DFT results

According to vdW-DF-cx, ordered Cd0.25Hg0.25Zn0.5S [I-4] has a calculated E_gap of 1.13 eV. According to LDA, a Ge-on-N substitution in La4NS3Cl3 [P63mc] (1 of 4 replaced) (remark: doubtful: it includes the strain energy of another functional's geometry) has an energy of substitution of 6.90 eV. At the HSE06 level, the MnGe(10-10) surface [P6/mmm] (7.2-Å-thick slab) (remark: doubtful: it includes the strain energy of another functional's geometry) shows a surface energy of 0.74 J m⁻². At the r2SCAN level, a neutral Ge vacancy in Sn2Ge3SiN8 [R3m] (28-atom cell) shows a calculated HOMO-LUMO energy gap ΔEHL of 0.000 eV. According to r2SCAN, a neutral F vacancy (site 2 of 2) in Nb2F5 [Im-3m] (42-atom cell, Nb-rich) has a defect formation energy of 1.90 eV. At the PBEsol level, a neutral K-on-Tl antisite defect in KTlS [P21/m] (simulation box of 36 atoms) shows a calculated maximum gap around the Fermi energy of 1.580 eV and a calculated HOMO-LUMO energy gap ΔEHL of 1.580 eV. According to PBEsol, Pb substituting for Al in Na3AlF6 [P21/c] (1 in 4) has a total spin magnetic moment of the cell of 1 μB and a largest atomic spin magnetic moment of 0.216 μB. At the optB88-vdW level, ZnWO4 [P2/c] shows a calculated maximum gap around the Fermi energy of 2.932 eV and a calculated HOMO-LUMO energy gap ΔEHL of 2.932 eV.